DFT results

Compound	Case	Theory	Remark	Result
reaction Mo((CH3)3CN)2(N(CH3)2)2* → Mo(CH3C(CH2)(CH3)N)((CH3)3CN)(N(CH3)2)2* + H* on Mo(110) precovered with 1.1 (CH3)3CN per nm²	in-plane cell area 1.75 nm²	optB88-vdW//rev-vdW-DF2	the same calculation in rev-vdW-DF2 missed its lab check on clean surfaces' barriers; an adsorbed state may be short-lived	transition-state energy relative to the adsorbed reactant 0.92 eV
reaction H2* → 2 H* on Ru(0001) precovered with 0.6 cymene per nm²	1.59 nm² cell, cymene: p-cymene	RPBE//rev-vdW-DF2	-	transition-state energy relative to the adsorbed reactant 0.03 eV; reverse reaction barrier with respect to separately adsorbed products 0.60 eV; transition-state energy relative to the gas-phase reactant -0.21 eV
C₂H₂* dissociation to 2 CH* on Rh(111) pre-covered with 4.0 N atoms/nm²	in-plane cell area 1.01 nm²	rev-vdW-DF2	this method missed its lab check on clean surfaces' barriers; the saddle has no imaginary mode on a rigid slab; DFT didn't follow the whole path	transition-state energy relative to the adsorbed reactant 0.66 eV; reverse reaction barrier with respect to separately adsorbed products 0.80 eV
MoOCl₃* → MoOCl₂* + Cl* on the Si-terminated tetragonal MoSi₂(112) surface	-	optB88-vdW//rev-vdW-DF2	the same calculation in rev-vdW-DF2 missed its lab check; it probably has a faster way to split	transition-state energy relative to the adsorbed reactant 0.01 eV; transition-state energy relative to the gas-phase reactant -3.07 eV